Simulation summary

RaCo2As2O8 (R-3, #148) by HSE06 -> magnitude of the largest Co magnetic moment within atomic spheres 2.64 μ_B
Ti-Nb-Pd compound TiNbPd2 (P4/mmm, #123) by r2SCAN -> V/N 15.7 A^3/atom
PdYTeO6 (P-31c, #163) by r2SCAN -> hole effective mass in the ab plane 4.0 mₑ
Sr8AsN4 (C2/m, #12) by r2SCAN+rVV10 -> average Bader volume of Sr 25.7 Å^3, average Bader volume of As 69.8 Å^3, average Bader volume of N 23.8 Å^3
LaSbO (I4/mmm, #139) by r2SCAN -> average Bader volume of La 21.2 Å^3, average Bader volume of Sb 34.9 Å^3, average Bader volume of O 16.4 Å^3
C6H6ClN5 (P21, #4) by r2SCAN+rVV10 -> shortest H–N bond length 1.05 Å, shortest C–H bond length 1.08 Å, N–N nearest-neighbor distance 1.30 Å, shortest C–N bond length 1.33 Å, C–C nearest-neighbor distance 1.37 Å, shortest H–Cl bond length 1.98 Å
barium copper thorium sulfide Ba2Cu2ThS5 (C2/m, #12) by r2SCAN + spin-orbit coupling -> spin-splitting energy ΔE (VB) 0.00 meV, coefficient α of the SOC-induced valence-band spin splitting 0.00 eV Å, magnitude of the conduction-band spin splitting 0.00 meV, spin-splitting coefficient α_CB 0.00 eV Å
strontium palladium indium phosphide Sr2Pd6InP (Pmmn, #59) by r2SCAN -> Sr 4d projected DOS at the Fermi level (states/eV per Sr atom) 0.19, Pd 4d projected DOS at the Fermi level (states/eV per Pd atom) 0.25, In 5s projected DOS at the Fermi level (states/eV per In atom) 0.007, In 5p projected DOS at the Fermi level (states/eV per In atom) 0.60, P 3p projected DOS at the Fermi level (states/eV per P atom) 0.63
calcium titanium oxide Ca3Ti2O7 (Cmcm, #63) by r2SCAN -> Ti 3d orbital occupancy per atom 2.0, occupied Ti 3d band centre relative to the VBM -3.08 eV, O 2p orbital occupancy per atom 5.1, occupied O 2p band centre relative to the VBM -1.89 eV
Ca2YPt2 (P4/mbm) by r2SCAN -> V/N 24.3 A^3/atom
CuY4TeSe2 (P2/m, #10) by r2SCAN+rVV10 -> shear modulus G 35.4 GPa, tensile modulus 91.3 GPa, Poisson coefficient 0.29, density 5.85 g/cc, hydrostatic bulk modulus 72.0 GPa, universal anisotropy factor A_U 1.8
YbRhCu (Imma) by r2SCAN -> principal EFG component V_zz at the Rh site -9.88 ×10²¹ V/m², η of the EFG at Rh 0.33, principal EFG component V_zz at the Cu site -5.06 ×10²¹ V/m², η of the EFG at Cu 0.55, unsigned quadrupole coupling constant (QCC) of Cu 26.9 MHz, highest Cu NQR frequency 14.1 MHz
Ca2Pt4AgGe3 (P-4m2) by r2SCAN -> ρλ along the worst axis 27.7 ×10⁻¹⁶ Ω m²
ScMnC2 (P63/mmc) by r2SCAN -> shear modulus G 128 GPa, tensile modulus 309 GPa, Poisson coefficient 0.21, density 4.84 g/cc, hydrostatic bulk modulus 175 GPa, universal anisotropy factor A_U 0.13
barium tantalum oxide Ba3Ta4O12 (Im-3m, #229) by r2SCAN -> imaginary dielectric function ε_2 (interband only) at 3 eV 0.08, imaginary dielectric function ε_2 (interband only) at 5 eV 2.9
Ti-Nb-Mn compound TiNb3Mn4 (P4/mmm, #123) by r2SCAN -> small-sphere absorption in water over the 400–700 nm range 6.8 μm²/μm³, small-sphere absorption in water over the 700–1350 nm range 2.7 μm²/μm³
FeLa2GeO6 (P-1, #2) by r2SCAN+U -> average spin moment per Fe atom including induced moments 4 μ_B
Ca-Al compound CaAl (Pbcm, #57) by r2SCAN -> bare intraband plasma frequency ħω_p 2.54 eV, smallest principal Drude plasma energy ħω_p 2.02 eV, lowest plasmon energy 11.78 eV, negative of the ratio of the real to the imaginary part of the permittivity at 633 nm 0.34, opaque-surface solar absorptance α_sol 40 %, daylight transmittance of a 10 nm film 29 %
C28H20CuN6O8S2 (P-1) by r2SCAN+rVV10 -> electron effective mass along [100] 18 mₑ
Co2ThSiC (Cmcm, #63) by r2SCAN -> calculated band gap including spin-orbit coupling 0.00 eV
potassium thallium strontium bromide KTlSr2Br6 (R3, #146) by HSE06 -> calculated direct band gap 5.04 eV, calculated band gap including spin-orbit coupling 4.76 eV, calculated minimum direct band gap with spin-orbit coupling 4.76 eV
SnAg2GeS4 (Ama2, #40) by r2SCAN -> occupied Ge 4s band centre relative to the VBM -10.42 eV, Ge 4p orbital occupancy per atom 2.2, S 3p orbital occupancy per atom 4.7, occupied S 3p band centre relative to the VBM -2.94 eV
manganese aluminum silicide Mn6AlSi (P4/mmm, #123) by r2SCAN -> logarithmic volume derivative of the magnetic moment 1.04, hydrostatic bulk modulus 126 GPa
antimony trichloride difluoride (I-4, #82) by r2SCAN+rVV10 -> shear modulus G 5.2 GPa, tensile modulus 13.4 GPa, Poisson coefficient 0.30, density 3.09 g/cc, hydrostatic bulk modulus 11.1 GPa, universal anisotropy factor A_U 3.0
Sc3P2Te (P63/mmc, #194) by r2SCAN -> spectral reflectance R(λ) at 450 nm 38 %, spectral reflectance R(λ) at 550 nm 35 %, spectral reflectance R(λ) at 633 nm 31 %, spectral reflectance R(λ) at 650 nm 32 %
double perovskite bismuth nickel manganese oxide (P21/c, #14) by r2SCAN+U -> average spin moment per Ni atom including induced moments 2 μ_B, average spin moment per Mn atom including induced moments 3 μ_B
weberite-type TaSm3O7 (Cmcm, #63) by r2SCAN -> mean Bader charge on samarium atoms 2.21 e, mean Bader charge on tantalum atoms 3.04 e, mean Bader charge on oxygen atoms -1.38 e
Cs3Bi2Br9 (P-3m1) by r2SCAN+rVV10 -> energy above the convex hull 0.0 meV/atom, cohesive energy E_c 2.91 eV per atom, density 4.82 g/cc, formation energy per atom including spin-orbit coupling -1.372 eV per atom; vs observed: density 4.65 g/cm³
Sr2Cu2CoO2Se2 (I4/mmm) by r2SCAN -> logarithmic volume derivative of the magnetic moment 0.06, hydrostatic bulk modulus 77.6 GPa
La3Rh2Ga4 (C2/m) by r2SCAN -> shortest Rh–Ga bond length 2.50 Å, shortest La–Rh bond length 3.05 Å, shortest La–Ga bond length 3.19 Å
rhodium bismuth antimonide Rh2BiSb (P21/c, #14) by r2SCAN -> Rh 4d projected DOS at the Fermi level (states/eV per Rh atom) 0.46, Bi 6s projected DOS at the Fermi level (states/eV per Bi atom) 0.058, Bi 6p projected DOS at the Fermi level (states/eV per Bi atom) 0.34, Sb 5s projected DOS at the Fermi level (states/eV per Sb atom) 0.036, Sb 5p projected DOS at the Fermi level (states/eV per Sb atom) 0.27
LiNaPo (Pnma, #62) by r2SCAN+rVV10 -> ΔE(VB1–VB2) 0.03 eV